First-principles data

Bi(CO3)F in P-62m; r²SCAN (remark: has imaginary modes); most imaginary phonon frequency -129 cm-1; highest phonon frequency 1576 cm-1; highest longitudinal phonon frequency at gamma 1565 cm-1
orthorhombic GaRhS₃ in Pnma; r²SCAN; rms displacement along one axis at 298 K (Ga) 0.097 Å; rms displacement along one axis at 298 K (Rh) 0.072 Å; rms displacement along one axis at 298 K (S) 0.088 Å